DFT results

interstitial O near the interface of amorphous SiO2 on amorphous InGaZnO4, 6.2 Å into the amorphous InGaZnO4 from interface 2, bonded to 1 In + 1 O + 1 Zn at charge +2, bonded to 2 Ga + 1 In + 1 Zn at charge -2 | TASK (remark: one site in one model; a metastable level in HSE06; the defect moves or rebonds away from this site; the same calculation in HSE06 missed its lab check) | E(0/-1) − E_V, with E_V of amorphous InGaZnO₄: 1.10 eV